DFT results

compound; system; theory; ECN(Ga); mean bond distance of Ga to its bonded neighbours [Å]; ECN(Dy); mean bond distance of Dy to its bonded neighbours [Å]; ECN(N); mean bond distance of N to its bonded neighbours [Å]
zinc blende GaN with Dy on 4.17% of the cation sites; stress-free, one quasi-random Ga46Dy2N48 cell; r2SCAN+rVV10; 4.0; 1.948; 4.0; 2.191; 3.9; 1.952